{"formula": "OH-terminated amorphous SiO₂ (4.1 OH nm⁻²)", "case": "AsH3 adsorbed, 1.45 nm² cell", "xc": "r²SCAN+rVV10", "remark": "one patch of a glass that a learned potential made; the slab has a lower form", "shortest distance from the molecule's As to the surface's H [Å]": 2.42, "q_Bader of the adsorbed molecule [e]": 0.06}